Task: estimate the OFR2 result for a neutral vacancy on the platinum sublattice (next to 1 Pt and 4 Sb) in Ba1 Pt2 Sb2 in C2/m, No. 12 (40-atom cell, from the pure elements) (remark: doubtful: it includes the strain energy of another functional's geometry).
Answer: formation energy 0.5 eV